Computed values

compound & case & functional & remark & max_(i<j) (Ej − Ei) along the reaction path, including desorption [eV] \\
\hline
fluorinated monoclinic HfO2(-111) surface at a F coverage of 18.3 nm⁻² & ligand transfer F* + HBr → Br* + HF, which hands Br to a top Hf atom (originally bonded to 5 F and 3 O), in-plane supercell area: 1.31 nm2 & rev-vdW-DF2//r²SCAN+rVV10 & r2SCAN+rVV10 missed its lab check on barriers; a higher saddle may lie on the way; a lower path may exist; a surface atom is also pulled from its site; other bonds change too; the product has a lower form; the saddle covers only part of the step; the starting site has a lower form; the surface is metastable, as it has a lower form & 0.93 \\